According to r2SCAN+rVV10, a single Se-for-W substitution in a freestanding 2H-WSe₂ monolayer strained in plane to εxx = εyy = +2% has a favored charge state with the Fermi energy at the gap centre of 0.00 e.